First-principles data

Within HSE06, Rb2PtC4 (space group P-3m1, no. 164) is found to have a calculated Eg of 1.88 eV.
Within r²SCAN, LaPt5Bi (space group R-3m, no. 166) (no spin) is found to have a calculated Eg of 0.00 eV.
Within r²SCAN+rVV10, Tl3PbXeF5 (space group P4/nmm, no. 129) is found to have a calculated Eg of 3.05 eV.
Sc2OsTl (space group P4/mmm, no. 123) was studied in r²SCAN, where its calculated Eg equals 0.00 eV.